DFT results

r²SCAN run on Co₈V [I4/mmm, tetragonal] (remark: doubtful) finished: average DOS within approximately ±0.2 eV of the Fermi level = 0.706 states/eV per atom, spin polarization around the Fermi energy = -62.63 %, Voigt–Reuss–Hill shear modulus = 108.9 GPa, E_Hill = 275.5 GPa, single-crystal elastic constant C11 = 384.3 GPa, single-crystal elastic constant C12 = 49.42 GPa
LDA run on Ni₄CaSi₆ [I4̄2m, tetragonal], (001) surface plane, film thickness 4.2 Å (remark: doubtful) finished: average DOS within approximately ±0.2 eV of the Fermi level = 0.440 states/eV per atom
HSEsol run on Pd₃HfSc₂Ge₃ [Amm2, orthorhombic] finished: average DOS within approximately ±0.2 eV of the Fermi level = 0.425 states/eV per atom
LDA run on Co [R3̄m, rhombohedral], (0001) surface plane, film thickness 6.7 Å finished: average DOS within approximately ±0.2 eV of the Fermi level = 1.390 states/eV per atom, largest local spin magnetic moment μ_spin = 1.842 Bohr magnetons